First-principles data

| formula | system | method | remark | energy of mixing from HfSnSe4 and HfSnS4 as such sheets [meV/atom] |
|---|---|---|---|---|
| Sn₂Hf₂Se₅S₃ | 2D sheet | SCAN | doubtful: it includes the strain energy of another functional's geometry | -1.631 |